Simulation summary

RPBE ΔSCF on r2SCAN+rVV10 geometries predicts that a surface Ta atom (bonded to 5 N, and to I of the adsorbate; 0.6 Å below the adsorbate-free surface's top heavy atom; one of 2 alike) beside reacted SiH2I2 (split into H2ISi (on Ta) and I (on Ta)) on clean, distorted cubic TaN(100) surface (adsorbed at a surface density of 0.65 × 10¹⁴ per cm²) (remark: its lab check passed, but had no case like this; the thin slab distorts; the surface is metastable, as it has a lower form; the slab is probably too thin, so it may be 0.4 eV off; other products may be lower) has a core-level Ta 4f7/2 binding-energy shift (relative to the substrate's own line) of -0.17 eV.